{"formula": "CoMn4Cr3F20", "sg": "P-1, #2", "xc": "r2SCAN+U", "net magnetization [μ_B/atom]": 0.9}
{"formula": "B2 CoBe", "xc": "DFT (PBE)", "net magnetization [μ_B/atom]": 0.2}
{"formula": "AgFe(CO3)2", "sg": "R-3, #148", "xc": "r2SCAN meta-GGA", "net magnetization [μ_B/atom]": 0.0}
{"formula": "LiPb2NbO5", "sg": "Pmm2, #25", "xc": "vdW-DF-cx", "net magnetization [μ_B/atom]": 0.0}